Crystal & Space group & System & Method & Remark & Lattice thermal conductivity perpendicular to the c axis at room temperature [W m-1 K-1] & κ$_{ph}$(300 K) along c [W m-1 K-1] \\
\hline
4H-SiC & P63mc & Rh on Si's site, 4H polytype, hexagonal (h) Si site, charge +1, no free-carrier scattering, 1e20 defects/cm³ & HSE06 (partly with r²SCAN force constants) + T-matrix and Boltzmann transport & the same calculation in r2SCAN missed its lab check on dopants that give free carriers; the defect's scattering is probably a little low; from a small supercell, whose images affect the defect strongly & 189 & 165 \\